Calculated properties

r2SCAN with HSE06 band edges gives the O vacancy in Ba<sub>2</sub>Ga<sub>6</sub>O<sub>11</sub> (Pnnm) (site 8h at 0.18 0.55 0.16) (remark: further charges may be stable) a zero-phonon transition energy for hole capture by the q = 0 defect of 2.68 eV, an E<sub>rel</sub> (h⁺ capture at q = 0) of 1.24 eV, an average vibrational quantum for hole capture by a center of charge 0 of 52 meV, a S (Huang–Rhys, lower bound) for h⁺ capture at q = 0 of 23.7, a classical activation energy for non-radiative capture of a hole by the defect with charge 0 of 0.42 eV and a peak emission energy E<sub>em</sub> for hole capture at charge 0 (if radiative) of 1.44 eV.
r2SCAN+rVV10 gives the (131) surface of CsCu2Br3 (Cmcm) (ending in Cu over Br, from the bulk band edges) an E<sub>vac</sub> − E<sub>CBM</sub> of 2.9 eV.
HSE06 gives He<sub>i</sub> migration in MgO (q=0) (remark: this method missed its lab check) a migration energy for three-dimensional diffusion of 0.75 eV.
HSE06 gives a BiBr<sub>4</sub>Te<sub>2</sub>(-111) slab (P-1) (outermost layer Br, subsurface Br and Br, from the bulk band edges) an E<sub>vac</sub> − E<sub>CBM</sub> of 5.6 eV.
r2SCAN with HSE06 band edges gives Al on Sn's site in BeSnAsP (I212121) (in the growth that favours it most) a formation energy E<sub>f</sub> of the defect with charge 0 for a Fermi level at the top of the valence band of 0.76 eV and a formation energy E<sub>f</sub> of the defect with charge -1 for a Fermi level at the top of the valence band of 0.79 eV.
r2SCAN+rVV10 with HSE06 band edges gives a Ta dopant on a Mo site in MoTe<sub>2</sub> (P-6m2) (site 2h at 1/3 2/3 0.32) a (0/−) charge transition level above the VBM of 0.33 eV and a (0/−) charge transition level below the CBM of 0.94 eV.
r²SCAN predicts that a Ba<sub>4</sub>O<sub>10</sub>Sc<sub>3</sub>(103) slab (I4/mmm) (outermost layer O, subsurface ScO and O and, on the other side, outermost layer ScO, subsurface O) has a surface energy γ̄ (mean of top and bottom surfaces) of 0.93 J m⁻² and an average tensile surface stress (τ<sub>11</sub> + τ<sub>22</sub>)/2 of 0.7 N/m.
r²SCAN predicts that a neutral O vacancy in Ba4Ga2O7 (P21/c) (site 4e at 0.28 0.72 0.23, O-rich) has an E<sub>form</sub> of 4.5 eV.
HSE06 gives V on Zn's site in Zn2TeSe (P3m1) (site 1b at 1/3 2/3 0.47) a (+/0) charge transition level above the VBM of 0.52 eV and a (+/0) charge transition level below the CBM of 0.98 eV.
r²SCAN gives a FeNi<sub>2</sub>(001) slab (C2/m) (outermost layer a half-occupied layer of Ni, subsurface Fe) a displacement of surface nickel atoms away from the middle of the slab of -0.17 Å.
r²SCAN predicts that a NbS<sub>4</sub>Sn<sub>2</sub>Ta(10-11) slab (P-6m2) (outermost layer a half-occupied layer of S, subsurface Sn, S, S and Ta) has an electron work function of 4.8 eV.
r2SCAN with HSE06 band edges gives a Mg dopant on an Al site in Ag<sub>2</sub>AlBS<sub>4</sub> (I-4) an unpaired-spin count for q = 0 of 1 and an unpaired-spin count for q = -1 of 0.00.